Computed values

Crystal	Space group	System	Functional	Result
Zn2AuAlSe4	R-3m	-	r²SCAN	heat of formation -0.71 eV per atom
Ti2TaC2N	P63/mmc	(10-10) surface	r²SCAN	specific surface energy 2.29 J m-2